| compound | symmetry | case | method | density of states within about 0.2 eV of the Fermi energy [states/eV per atom] | spin polarization near the Fermi level [%] | highest spin magnetic moment among all atomic sites [Bohr magnetons] |
|---|---|---|---|---|---|---|
| Co2AlSi | P4/mmm | (110) surface plane, film thickness 3.8 Å | HSE | 0.149 | 8.86 | 1.556 |